When GaMnGe (P4/nmm) is measured, the ordered moment is 1.66 μB (Cu2Sb type, for Mn, M(I) site). When tetragonal GaMnGe (P4/nmm) is calculated with HSE12s, the density of states within about 0.4 eV of the Fermi energy is 0.272 states/eV per atom, the spin polarization near EF is -7.47 % and the largest single-site spin moment (m_max) is 4.054 μB.

When Sb substituting for Ge (SbGe) (8-fold site) in tetragonal Pd4ScCa2Ge3 (P-4m2) (dopant: Sb, 6.67%) is calculated with HSEsol, the density of states within about 0.4 eV of the Fermi energy is 0.401 states/eV per atom.

When o-triiron boride is calculated with PBEsol, the cell volume per atom is 9.3 Å³/atom.

We ran HISS on the (110) surface of Fe4ZnGa (C2/m) (10.5 Å film) (remark: doubtful: it includes the strain energy of another functional's geometry) and found that its surface energy per unit area is 1.52 J m-2.

We ran PET-MAD-S 1.6 (machine-learned potential) on Cu substituting for Ru (CuRu) in cubic RuMo3 (Pm-3n) (1 in every 8 substituted) and found that its substitutional energy is 0.84 eV.

We ran r2SCAN on Hg substituting for In (HgIn) (site 2 of 3) in orthorhombic In8FeY2 (Cmmm) (1 in every 24 substituted) and found that its density of states within about 0.4 eV of the Fermi energy is 0.427 states/eV per atom, its spin polarization near EF is -15.25 % and its largest single-site spin moment (m_max) is 2.478 μB.

When O substituting for N in YTaN2 (R-3m) (1 in 14) is calculated with MACE-MPA-0 (machine-learned potential), the substitutional energy is -1.71 eV.

We ran r2SCAN on MgAgZn2 (I-4m2) and found that its a is 4.170 angstrom and its c-axis lattice parameter is 7.383 angstrom.

When AuAgCuIn (P3m1) is calculated with r2SCAN+SOC (remark: doubtful: it includes the strain energy of another functional's geometry), the formation energy from the elements is 0.06 eV per atom.

When hexagonal MnTi6P2 (P-62m) is calculated with r2SCAN, the formation energy from the elements is -0.74 eV per atom.

When Pb substituting for As (PbAs) in hexagonal Nb3AsTe3 (P6_3/m) (1 in every 6 substituted) is calculated with r2SCAN, the density of states within about 0.4 eV of the Fermi energy is 0.428 states/eV per atom.

We ran r2SCAN+rVV10 on rhombohedral Ni5PtFe2 (R3m) and found that its density of states within about 0.4 eV of the Fermi energy is 0.972 states/eV per atom, its spin polarization near EF is -69.97 % and its largest single-site spin moment (m_max) is 3.038 μB.